With HSE06, we obtain for interstitial O in La2MgPtO6 [P21/c] (remark: further charges may be stable) an E(0/2-) - E_VBM of 2.32 eV and an E_CBM - E(0/2-) of 1.58 eV.